Q: What does PET-OMAD-S (machine-learned potential) give for tetragonal CaCu2Si2 (I4/mmm) (remark: without LO-TO splitting)?
A: The top optical phonon is 433 cm⁻¹.

Q: What does DFT (PBE) give for Cu2SiO3 (Cmc21)?
A: The energy of formation is -1.4 eV per atom.

Q: What does PET-OMat-S (machine-learned potential) give for trigonal NiCuAl (P3m1)?
A: The bulk modulus is 134 GPa.

Q: What does PBEsol+D3 give for monoclinic GaAl2P2Sb (Cm)?
A: The calculated smallest direct gap is 0.729 eV.